DFT-LDA gives a 2D form of 4H-SnS2 (1 layer) an E_vac − E_VBM of 6.92 eV. When SnS2 (P-3m1) is measured, the ionisation energy is 6.54 eV.
DFT-LDA gives a 2D form of SnO an E_vac − E_VBM of 5.49 eV.
DFT (r2SCAN) gives the (11-20) surface of GaAlNP in P3m1 (7.0 Å film) an E_vac − E_VBM of 5.56 eV.
PBE+D4 predicts that a wurtzite AlN(10-10) slab in No. 186 (5.4 Å film) has an E_vac − E_VBM of 5.63 eV. Measurements on AlN (P63mc) find an ionisation energy of 9.5 eV (air-exposed epitaxial film, unchanged after sputter and anneal, synchrotron ARUPS).
MS2 gives a 2D form of rhombohedral SnZnSSe in No. 160 (2 layers) (remark: doubtful) an E_vac − E_VBM of 5.26 eV.
revPBE+D3(BJ) gives the (11-20) surface of AuAlTe2 in R3m (8.9 Å film) an E_vac − E_VBM of 5.19 eV.
DFT (r2SCAN) predicts that a 2D form of ordered GaSe0.5S0.5 (remark: doubtful) has an E_vac − E_VBM of 6.25 eV.
r²SCAN+D4 gives a cubic K2SiF6(110) slab (8.6 Å film) an E_vac − E_VBM of 8.74 eV.
DFT (r2SCAN) gives a tetragonal CaC2(001) slab in No. 139 (15.8 Å film) an E_vac − E_VBM of 6.36 eV.
RPBE gives the (11-20) surface of PbCdTe2 in R-3m (9.0 Å film) an E_vac − E_VBM of 4.62 eV.
DFT (PBEsol) predicts that the (100) surface of SnSi3 in Pmma (4.0 Å film, hydrogen-capped) has an E_vac − E_VBM of 5.03 eV.
DFT (PBEsol) predicts that the (10-10) surface of KSnAs in P63mc (7.1 Å film) has an E_vac − E_VBM of 3.21 eV.
DFT (r2SCAN) predicts that a 2D form of 1T-PtSSe (1 layer) (remark: doubtful) has an E_vac − E_VBM of 6.64 eV.
TPSS predicts that a Si-I(111) slab (6.3 Å film, hydrogen-capped) has an E_vac − E_VBM of 5.00 eV.
DFT (PBE) gives an orthorhombic ordered Sn0.5Ge0.5O2(010) slab in No. 65 (6.6 Å film) an E_vac − E_VBM of 7.67 eV.
DFT (PBE) gives the (11-20) surface of BaAl2P2 in P63/mmc (7.9 Å film) an E_vac − E_VBM of 3.21 eV.
hybrid DFT (HSE06) predicts that a monoclinic AlNO4(100) slab in No. 4 (11.6 Å film) has an E_vac − E_VBM of 8.69 eV.
DFT-LDA gives a rhombohedral ordered Na0.5K0.5Cl(11-20) slab in No. 166 (8.5 Å film) an E_vac − E_VBM of 6.28 eV.
DFT (PBEsol) gives a rhombohedral ScGaZnO4(11-20) slab in No. 160 (6.5 Å film) an E_vac − E_VBM of 6.21 eV.
PW91 gives a (110)-oriented film of LiZnP (about 14 Å thick, with In for the outermost Li) an E_vac − E_VBM of 3.92 eV.
HSE06@PBE gives a trigonal Na2LiF3(10-10) slab in No. 164 (5.5 Å film) an E_vac − E_VBM of 9.32 eV.
revPBE+D3(BJ) gives a 2D form of rhombohedral InTe in No. 160 (1 layer) an E_vac − E_VBM of 5.37 eV.
HSE06@PBE gives a cinnabar HgTe(10-10) slab in No. 152 (14.9 Å film) an E_vac − E_VBM of 5.55 eV. Measurements on HgTe (F-43m) find an ionisation energy of 5.5 eV (photoelectric threshold).
r²SCAN+D3(BJ) gives a 2D form of monoclinic ordered W0.5Mo0.5SSe in No. 6 (1 layer) an E_vac − E_VBM of 5.67 eV.